DFT results

[r2SCAN+SOC] PtAu5Zn2 intermetallic in Pm, close pair (remark: doubtful: it includes the strain energy of another functional's geometry): energy change ΔE on forming the pair from isolated defects = -0.125 eV